Simulation summary

Task: estimate the HSE result for a monoclinic Pb4SnS2Se3(010) slab in Cm (6.4 Å film).
Answer: surface formation energy 0.39 J/m^2

Q: What does r²SCAN+SOC give for a neutral Ga monovacancy (V(Ga)) (next to 4 P) in orthorhombic Ga4NP2As in Pmm2 (32-atom cell) (remark: doubtful)?
A: The computed width of the largest electronic gap close to E_F is 0.287 eV.

Task: estimate the HSE result for the neutral Sc self-interstitial (Sc(i)) in monoclinic Y6ScInN8 in P2/m (32-atom cell).
Answer: computed width of the largest electronic gap close to E_F 1.518 eV and computed occupied-unoccupied gap 0.000 eV

Task: estimate the r²SCAN result for a tetragonal MgSc5Pt4(101) slab in P4/mmm (9.8 Å film).
Answer: electron work function 3.84 eV

Q: What does DFT-LDA give for monoclinic ZrW2O8 in C2/c (remark: doubtful: it includes the strain energy of another functional's geometry)?
A: The formation enthalpy is -2.85 eV atom⁻¹.

Q: What does vdW-DF give for a W substitutional on Ta (W(Ta)) in MAX-phase Ta2GaC (1 in 16) (remark: doubtful: it includes the strain energy of another functional's geometry)?
A: The substitutional energy is 1.19 eV.

Task: estimate the HSE result for the (100) surface of CdZn2SSe2 in I-4m2 (10.0 Å film).
Answer: computed minimum direct band gap 2.477 eV

Task: estimate the r²SCAN+D3(BJ) result for a nanosheet of monoclinic CuClI in C2/m (1 layer).
Answer: formation enthalpy -0.47 eV atom⁻¹

Task: estimate the r²SCAN result for an orthorhombic Ga3NAsSb(010) slab in Imm2 (3.9 Å film).
Answer: average nearest-neighbor distance 2.165 Å, film thickness t from the outermost nuclear positions 4.696 Å and smallest interatomic separation 1.830 Å

Q: What does HSE give for tetragonal GdYNb2O8 in I-4m2 (remark: doubtful: it includes the strain energy of another functional's geometry)?
A: The energy relative to the composition-weighted average of GdNbO4 and YNbO4 in their I41/amd forms is 1.415 meV per atom.

Q: What does HISS give for the (11-20) surface of ZrCuGa in P-6m2 (8.3 Å film) (remark: doubtful: the cells may differ in a second way, such as a distortion that only some of them made, so their differences needn't come from the stated change)?
A: The DOS within ~0.2 eV of E_F is 0.611 states/eV per atom.

Task: estimate the HSE result for a neutral Pb monovacancy (V(Pb)) (site 1 of 5) in orthorhombic Pb5S3SeTe in Imm2 (30-atom cell).
Answer: computed width of the largest electronic gap close to E_F 0.850 eV and computed occupied-unoccupied gap 0.000 eV

Task: estimate the SCAN result for monoclinic MgAl2Se3S in Cm.
Answer: m_e* 0.24 m₀

Q: What does PET-OMat-S (machine-learned potential) give for tetragonal La3Ni2N3P2 in I4/mmm?
A: The volume is 15.6 A^3/atom.

Q: What does SCAN0 give for triclinic Ta4Pt5Ge5 in P1?
A: The computed width of the largest electronic gap close to E_F is 2.474 eV and the computed occupied-unoccupied gap is 2.474 eV.

Task: estimate the GW (G0W0@HSE06) result for monoclinic Ag4SiGeS6 in Cm.
Answer: computed bandgap energy 2.37 eV

Q: What does HSE give for tetragonal Ta2MnRu in P4/mmm?
A: The computed bandgap energy is 0.00 eV.

Q: What does optB88-vdW give for a neutral Mn monovacancy (V(Mn)) (site 2 of 2) in hexagonal Mn6IrCo in P-6m2 (24-atom cell, from the pure elements) (remark: doubtful: it includes the strain energy of another functional's geometry)?
A: The defect formation enthalpy ΔH_f is 2.32 eV.

Task: estimate the DFT-LDA result for a Bi substitutional on Fe (Bi(Fe)) (next to 8 Fe) in D03 Fe3Si (1 in 24).
Answer: DOS within ~0.4 eV of E_F 1.040 states/eV per atom, spin polarization ratio near the Fermi energy 16.26 %, total spin moment per cell 31.67 μB and maximum local spin moment 2.553 μB

Q: What does r²SCAN give for an As substitutional on S (As(S)) in orthorhombic Cu2CdGeS2Te2 in Fmm2 (1 in 8)?
A: The a is 8.186 Å, the lattice parameter b is 8.294 Å, the lattice parameter c is 11.37 Å, the average distance from the dopant site to its 4 nearest neighbors is 2.430 Å and the relative change in volume per atom is 0.695 %.

Q: What does WC give for rhombohedral TiInNi2O6 in R3 (remark: doubtful: it includes the strain energy of another functional's geometry)?
A: The formation enthalpy is -1.69 eV atom⁻¹.

Task: estimate the r²SCAN result for a monoclinic TaMo2Si6(001) slab in C2/m (9.0 Å film).
Answer: computed bandgap energy 0.00 eV

Task: estimate the HSE result for an orthorhombic YScIr(001) slab in Pnma (12.8 Å film).
Answer: DOS within ~0.2 eV of E_F 0.696 states/eV per atom

Q: What does HSE give for the (010) surface of Rb2Na3Br5 in C2/m (8.9 Å film)?
A: The computed bandgap energy is 4.60 eV.

Q: What does SCAN give for tetragonal Cd2HgSSe2 in I-4m2?
A: The harmonic mean of the directional hole effective masses is 0.115 m₀.

Q: What does r²SCAN+SOC give for a cubic Mg2RhAu(110) slab in Fm-3m (6.7 Å film)?
A: The DOS within ~0.2 eV of E_F is 0.422 states/eV per atom.

Q: What does DFT-LDA give for an Ir substitutional on Ta (Ir(Ta)) in monoclinic TaTe4 in C2/c (1 in 6) (remark: doubtful: it includes the strain energy of another functional's geometry)?
A: The substitutional energy is 2.89 eV.

Task: estimate the HSEsol result for Hf2GaBi3 in P-4m2.
Answer: DOS within ~0.4 eV of E_F 0.356 states/eV per atom

Task: estimate the r²SCAN result for monoclinic Ag4SiSe4 in Cm.
Answer: a 9.115 Å, lattice parameter b 9.030 Å, lattice parameter c 6.654 Å, density ρ 6.269 g/cc, average nearest-neighbor distance 2.488 Å and conventional unit cell angle β 131.4 °

Q: What does AM05 give for tetragonal ZrCo2Ni4 in I4/mmm (remark: doubtful: it includes the strain energy of another functional's geometry)?
A: The formation enthalpy is -0.22 eV atom⁻¹.

Task: estimate the HSEsol result for CrPO4F in C2/c.
Answer: computed occupied-unoccupied gap 1.351 eV and maximum local spin moment 1.828 μB

Task: estimate the GGA-PBEsol result for an orthorhombic Y2PdGe(010) slab in Amm2 (11.6 Å film).
Answer: surface formation energy 1.46 J/m^2